{"formula": "gaseous ZrF(OH)", "case": "name: fluoro(hydroxo)zirconium", "xc": "ωB97M-V without VV10//ωB97X-D3(BJ)", "remark": "not checked against measurements; a ground state's spin is unsure", "average static electronic dipole polarizability [Å^3]": 12.6}